First-principles data

| Formula | Symmetry | Method | Bulk modulus [GPa] |
|---|---|---|---|
| D022 TaPt3 | I4/mmm | GGA-PBEsol | 295 |
| cubic Pt6MgAl | Fm-3m | PET-OMat-S (machine-learned potential) | 187 |
| tetragonal Y2AgPt5P2 | I4mm | PET-MAD-S 1.6 (machine-learned potential) | 143 |
| rhombohedral BaZrP2 | R-3m | GGA-PBEsol | 77 |
| Zn2SeTe | Pmn21 | GGA-PBEsol | 57 |
| monoclinic YFeOSe2 | C2/m | GGA-PBEsol | 107 |
| orthorhombic W2SiGe3 | Amm2 | HSE06 | 210 |
| Sc2ZrCu3 | P4/mmm | MACE-MPA-0 (machine-learned potential) | 88 |
| tetragonal CdZnGe2Bi4 | I-4 | PET-OMat-S (machine-learned potential) | 35 |
| hexagonal Mo2Al2C | P6_3/mmc | GGA-PBEsol | 154 |
| SbTe5 | P2/m | LDA | 47 |
| La2ScCu | P4mm | PET-OMat-S (machine-learned potential) | 38 |
| Y2BiTe | R-3m | SevenNet-l3i5 (machine-learned potential) | 53 |
| monoclinic Cs2ThSnS4 | P2/m | GGA-PBEsol | 40 |
| cubic La2PdCu | Fm-3m | MACE-MPA-0 (machine-learned potential) | 54 |
| tetragonal CdHg4Te5 | I-4m2 | PET-MAD-S 1.6 (machine-learned potential) | 38 |
| monoclinic Cd2PbO4 | C2/m | GGA-PBEsol | 72 |
| NbOsP | F-43m | GGA-PBEsol | 231 |
| Ca2SiGeO6 | Pmc21 | GGA-PBEsol | 64 |
| triclinic Ag4Sn2S2Te3Se | P1 | GGA-PBEsol | 49 |
| rhombohedral Li2ZrI6 | R-3 | rVV10 | 17 |
| YPt5As | P4/mmm | MACE-MPA-0 (machine-learned potential) | 182 |
| tetragonal Al2S2Se | I4_1md | HSE06 | 31 |
| MgInCu3Ag | R3m | GGA-PBEsol | 107 |
| MgNiSc2 | P4/mmm | GGA-PBEsol | 76 |
| antiperovskite Ca3NBi | Pm-3m | GGA-PBEsol | 59 |
| monoclinic Zn3Al3SbAs2Se3 | Cm | GGA-PBEsol | 63 |
| RhScBr6 | C2 | rVV10 | 20 |
| hexagonal BaPtZn | P6_3/mmc | PET-OMat-S (machine-learned potential) | 50 |
| monoclinic Ni2CuAg5 | P2/m | GGA-PBEsol | 143 |
| orthorhombic Y2PtAg | Amm2 | GGA-PBEsol | 92 |
| PbGe5SiC | Pmm2 | PET-OMAD-S (machine-learned potential) | 70 |